orthorhombic Pt3NiCo2Fe2 in Fmmm, No. 69
functional: PBEsol
bulk modulus: 238 GPa

In2AlNP2 in I-4m2
functional: SCAN+rVV10
calculated direct band gap: 0.364 eV

orthorhombic ordered ZrTe0.5Se0.5 in Imma, No. 74
functional: r²SCAN
mean density of states in a window of roughly ±0.4 eV centred on EF: 0.580 states/eV per atom
maximum phonon frequency at Γ (simulation cell): 215.9 cm^-1
formation energy referenced to the P4/nmm phases of ZrSe and ZrTe: 16.66 meV per atom

triclinic In4Pt5Pd3 in P-1, No. 2
functional: r²SCAN
calculated band gap: 0.00 eV

Ni5Al3 in Cmmm
functional: PBEsol
E_form: -0.53 eV atom⁻¹

Ba2LaRuO6 in R-3, +2% uniaxial strain along [0001], other dimensions held
functional: PBEsol
remark: not the ground state
magnetization M: 0.30 μB per atom

rhombohedral SnAuAs in R3m, No. 160
functional: SCAN
remark: doubtful: it includes the strain energy of another functional's geometry
E_form: -0.01 eV atom⁻¹

CuAl5 in Pmmm, on the lattice of AgAl5
functional: r²SCAN
mean density of states in a window of roughly ±0.2 eV centred on EF: 0.358 states/eV per atom